First-principles data

Ni_Al substitutional defect at the Σ3 (112)/[1$\bar{1}$0] symmetric tilt GB in L1₂ Al$_{3}$Sc, number of solute atoms per unit GB area = 1.22 nm⁻² by PBEsol + Landauer transport (remark: the same calculation in r2SCAN missed its lab check on pure metals' clean boundaries; may not be converged) → specific resistance added to the clean boundary's 0.32 fΩ m², specific resistance 2.05 fΩ m², mean electron reflection probability 53.6 %, Landauer conductance per area 0.2616 ×10¹⁵ S/m²
C at the Σ13 (431)[-111] symmetric tilt grain boundary in bcc W, interstitial, 0.98 solute atoms per nm² by r²SCAN + Landauer transport (remark: this method missed its lab check on pure metals' clean boundaries; the functionals differ widely on the added resistance; may not be converged) → specific resistance added to the clean boundary's -0.020 fΩ m², specific resistance 1.47 fΩ m², mean electron reflection probability 54.7 %, Landauer conductance per area 0.3731 ×10¹⁵ S/m²
Sn solute at the fcc Rh Σ7 (321)[$\bar{1}$11] STGB, substitutional solute on the Rh site, 3.7 atoms nm⁻² by PBEsol + Landauer transport (remark: the same calculation in r2SCAN missed its lab check on pure metals' clean boundaries; may not be converged) → specific resistance added to the clean boundary's 0.114 fΩ m², specific resistance 0.621 fΩ m², mean electron reflection probability 58.7 %, Landauer conductance per area 0.9460 ×10¹⁵ S/m²
Zn substituting for Cu at the Σ5 (310)[001] symmetric tilt grain boundary in θ-CuAl2, number of solute atoms per unit GB area = 1.1 nm⁻² by r²SCAN + Landauer transport (remark: this method missed its lab check on pure metals' clean boundaries; may include another fault beside the boundary; the solute hardly binds there; the solute's site lies off the boundary plane; may not be converged) → specific resistance added to the clean boundary's 0.017 fΩ m², specific resistance 0.519 fΩ m², mean electron reflection probability 32.5 %, Landauer conductance per area 0.6254 ×10¹⁵ S/m²
Ta-doped Σ17(530)[001] symmetric tilt grain boundary in bcc Mo, substitutional solute on the Mo site, 3.46 atoms nm⁻² by PBEsol + Landauer transport (remark: the same calculation in r2SCAN missed its lab check on pure metals' clean boundaries; may not be converged) → specific resistance added to the clean boundary's 0.064 fΩ m², specific resistance 0.875 fΩ m², mean electron reflection probability 52.0 %, Landauer conductance per area 0.5940 ×10¹⁵ S/m²
nitrogen-containing Σ = 3 (111)[1$\bar{1}$0] symmetrical tilt (coherent twin) boundary in face-centred cubic Ir, interstitial impurity, 5.21 impurity atoms per nm² by r²SCAN + Landauer transport (remark: this method missed its lab check on pure metals' clean boundaries; may not be converged) → specific resistance added to the clean boundary's 0.42 fΩ m², specific resistance 0.518 fΩ m², mean electron reflection probability 49.5 %, Landauer conductance per area 0.9561 ×10¹⁵ S/m²
Si at the Σ5 (210)[001] symmetric tilt grain boundary in fcc Al, substituting for Al, 2.8 solute atoms per nm² by r²SCAN + Landauer transport (remark: this method missed its lab check on pure metals' clean boundaries; may not be converged) → specific resistance added to the clean boundary's -0.004 fΩ m², specific resistance 0.433 fΩ m², mean electron reflection probability 37.9 %, Landauer conductance per area 0.8766 ×10¹⁵ S/m²
NiSi (MnP-type) (011) twin GB with O interstitials, number of solute atoms per unit GB area = 1.51 nm⁻² by LAK + Landauer transport (remark: the same calculation in r2SCAN missed its lab check on pure metals' clean boundaries; may not be converged) → specific resistance added to the clean boundary's 0.61 fΩ m², specific resistance 2.49 fΩ m², mean electron reflection probability 58.2 %, Landauer conductance per area 0.2336 ×10¹⁵ S/m²